Calculated properties

a-Si3N4 surface at coverages of 4.3 nm⁻² for F and 4.3 nm⁻² for NH, reaction N-H* + MoCl5 → N-MoCl4* + HCl, cell footprint 1.16 nm², gas pressure set to 10 Pa / transition-state theory on optB88-vdW//r2SCAN+rVV10 (remark: r2SCAN+rVV10 missed its lab check on sticking probabilities; its edge-sharing tetrahedra may be unusually reactive; one patch of a glass that a learned potential made; the slab has a lower form) / Arrhenius activation energy of the reaction from the adsorbed state (250 °C) 0.76 eV / log10 of the rate constant of the reaction from the adsorbed state in s⁻¹ (250 °C) 5.7 / log10 of the reverse rate constant in s⁻¹ (250 °C) 4.1 / log10 of the reaction probability per collision (250 °C) -3.1
clean monoclinic HfO2(-111) surface, Cl atom (bonded to B, and to Hf of the surface; one of 2 alike) of intact adsorbed BCl3, adsorbed at a surface density of 0.76 × 10¹⁴ per cm² / r2SCAN ΔSCF on r2SCAN+rVV10 geometries (remark: its lab check passed, but had no case like this) / core-level Cl 2p3/2 binding energy (from the vacuum level of the adsorbate-free surface, calibrated to one measured line) 204.19 eV
gaseous IrCp(CO)(PH3)⁺, doublet, cation of: carbonyl(cyclopentadienyl)(phosphine)iridium / ωB97X-D3(BJ) / shortest Ir-C distance (center to ligand) 1.906 Å / longest Ir-C distance (center to ligand) 2.252 Å / Ir-P distance 2.285 Å / C-Ir-Cp angle 132 degrees / C-Ir-P angle 94 degrees / Cp-Ir-P angle 130 degrees
the gas-phase dissociative ionization e⁻ + ZnMe → Zn + CH3⁺ + 2 e⁻ / r2SCAN-D4//ωB97X-D3(BJ) (remark: not checked against measurements) / thermochemical threshold energy at 0 K 10.85 eV
reaction Al(C2H5)(EtCp)* → Al(EtCp)* + C2H5* on Al-terminated RuAl(100) / RPBE//rev-vdW-DF2 / activation barrier from the adsorbed reactant 0.24 eV
free-standing slab model of the anatase (I41/amd) TiO2 (112) surface containing 10 cation layers, bare surfaces / r2SCAN on r2SCAN+rVV10 geometries (remark: not checked against measurements) / surface energy (mean of both faces) 0.99 J/m² / magnitude of the difference between its faces' vacuum levels 0.01 eV
gas-phase reaction Hf(NMe2)3(OEt) → Hf(NMe2)3 + OEt / CCSD(T)//PBE0-D3(BJ) (remark: not checked against measurements) / bond dissociation enthalpy at 298 K 516.6 kJ/mol
the transition state of the gas-phase protolysis SiH4 + HI → SiH3I + H2, singlet path / ωB97X-D3(BJ) / magnitude of the imaginary frequency 824 cm-1 / Si-H distance (additional bond between the two reactants) 1.80 Å / Si-H Mayer bond order (additional bond between the two reactants) 0.25 / total Hirshfeld charge on the first reactant's atoms 0.25 e
SiBr2* on Si-terminated TiSi(210) (cell axes b < c < a) / r2SCAN+rVV10//rev-vdW-DF2 (remark: the same calculation in rev-vdW-DF2 missed its lab check on binding energies) / harmonic free energy of adsorption at 10 Pa (200 °C) -1.51 eV / harmonic free energy of adsorption at 10 Pa (300 °C) -1.25 eV / harmonic free energy of adsorption at 10 Pa (400 °C) -0.99 eV
4-atom tungsten cluster on an unsupported MoS2 monolayer with one out of 16 upper-layer S atoms missing / r2SCAN+rVV10 (remark: this method missed its lab check; reactions weren't searched for, so a lower one may exist) / energy of a form that breaks surface bonds, relative to the lowest intact form -1.79 eV
lone V adatom on a suspended 1H-MoS2 sheet, one layer thick, with a 21.8° tilt boundary of pentagons and heptagons with Mo-Mo bonds, at the site where it adsorbs / r2SCAN+rVV10 (remark: this method missed its lab check) / distance from the sheet's mid-plane 1.54 Å
second transition state in the aqueous cleavage of the Ge-H bond of GeH2(GeH3)-H (a cluster model of germanium) by OH⁻, 3 further explicit waters, etchant at 1 mol/L, direct path with no adduct; at this point: H transfer / B3LYP-D4/C-PCM / Ge-H distance (bond to the leaving group) 3.341 Å / magnitude of the imaginary frequency 1285 cm-1
the aqueous equilibrium [AuCl(H2O)] ⇌ [AuCl(OH)]⁻ + H⁺ / ωB97M-V/SMD//B3LYP-D4 with no outer waters and a literature proton hydration energy (remark: this method missed its lab check; the method's mean absolute error on like measurements is 4.1 log units) / pKa at 25 °C 5.5 / standard Gibbs energy of reaction at 25 °C 31.6 kJ/mol
Hf2Si2O5N2 in the amorphous state, reaction Si-N + H2O → Si-OH + H-N of one molecule with one Si-N bond, one site selected as typical, initial bond length 1.69 Å, attacked Si linked to 2 O and 2 N, leaving-group N to 3 Si at 120° and 151° to the bond being broken / r2SCAN+rVV10 (remark: a learned potential made the glass; other bonds change too) / zero-point correction to the energy of the molecule beside the bond before it reacts (relative to the free gas and the empty glass) 0.09 eV
Ge(OH)3–OGe(OH)3 + H3O⁺(aq) (Ge–O acid hydrolysis, GeO2 cluster model), 1 M etchant, 3 more waters treated explicitly, associative channel, distinct from the lowest-lying path found / r2SCAN-D4/SMD//B3LYP-D4 (remark: this method missed its lab check; probably too high, as the hydronium must stay beside the bond) / Gibbs energy barrier at 25 °C (largest rise from the reactants or any minimum reached first) 44.6 kJ/mol
HfZrO4 [Pc], Al on Hf's site next to a vacancy of O, an ordered alloy, in its lowest form at each charge / DD-r2SCAN (remark: not checked against measurements) / transition level above valence band (0/-1) 4.75 eV / pressure coefficient of the transition level's height above the valence band (0/-1) 8 meV/GPa / pressure coefficient of the transition level's depth below the conduction band (0/-1) 6 meV/GPa
reaction Al(EtCp)I* → Al(EtCp)* + I* on Al/Ni-terminated NiAl(110) / RPBE//rev-vdW-DF2 (remark: no saddle was found on the path) / energy of the proposed path's top above the adsorbed reactant 0.00 eV
the reaction CF3C(O)2CHC(CF3)O* → hfac* + O* on Rh(111), hfac: hexafluoroacetylacetonate / harmonic transition-state theory on rev-vdW-DF2 (remark: this method missed its lab check on barriers) / log10 of the forward rate constant in s⁻¹ (200 °C) 10.3 / log10 of the forward rate constant in s⁻¹ (300 °C) 10.7 / log10 of the forward rate constant in s⁻¹ (400 °C) 11.0 / log10 of the backward rate constant in s⁻¹ (300 °C, per site at unit coverages) 3.2
Dy-doped monoclinic Hf0.5Zr0.5O2 (P21/c) with Dy on 12.5% of cation sites and charge-compensating vacancies on 3.12% of O sites, zero pressure, one Hf14Zr14Dy4O62 SQS / r2SCAN+rVV10 (remark: not checked against measurements) / energy relative to the polar Pca21 phase -13.2 meV per formula unit
corundum-type Ga2O3, point defect Mg_{Ga} / r2SCAN / distance from the Mg atom to its nearest neighbour, O (charge +1) 1.90 Å / displacement of the Mg atom from the lattice site (charge +1) 0.22 Å / distance from the Mg atom to its nearest neighbour, O (charge 0) 1.93 Å / displacement of the Mg atom from the lattice site (charge 0) 0.11 Å / distance from the Mg atom to its nearest neighbour, O (charge -1) 1.99 Å / displacement of the Mg atom from the lattice site (charge -1) 0.01 Å
gas-phase dissociative electron attachment e⁻ + Ru(EtCp)Me(CO)2 → Ru(EtCp)Me(CO)⁻ + CO / r2SCAN-D4//ωB97X-D3(BJ) (remark: not checked against measurements) / thermochemical threshold energy at 0 K 0.97 eV
amorphous indium gallium zinc oxide with an atomic ratio of In:Ga:Zn = 1:1:2, O atom (bonded to 1 In and 2 Zn; 3.20 Å from the defect) at interstitial H (charge -1; as a hydroxyl; nearest metals Zn at 2.3 Å, In at 2.5 Å, In at 2.8 Å, Zn at 2.8 Å and Ga at 3.1 Å) / r2SCAN (remark: such values missed their lab check; a learned potential made the glass; it may ionize in a larger cell; metals trap two of the electrons, and in HSE06 such forms are almost never as stable as charge +1; includes a lasting rearrangement of the glass) / quadrupole coupling C_Q of ¹⁷O 2.85 MHz / field-gradient asymmetry η 0.89
γ-TiAl, after r2SCAN structural relaxation / LAK / mean Fermi velocity 4.80 ×10⁵ m/s
baddeleyite-type (P21/c) Hf0.5Zr0.5O2 with 12.5% V substitution and 3.12% charge-compensating vacancies, both as a share of cation sites, zero pressure, one Zr14Hf13V4O64 SQS / r2SCAN (remark: not checked against measurements) / energy relative to the polar Pca21 phase -59.8 meV per formula unit